Compound  System  Method  Distance from Zn to C (the 4 nearest C) [Å]  Stretching force constant between Zn and C (the 4 nearest C) [eV/Å²]  Distance from Zn to Si (the 6 nearest Si) [Å]  Stretching force constant between Zn and Si (the 6 nearest Si) [eV/Å²]
zincblende silicon carbide  Znᵢ defect, in the q = +2 charge state  GGA-PBEsol  1.95  10.6  2.34  7.7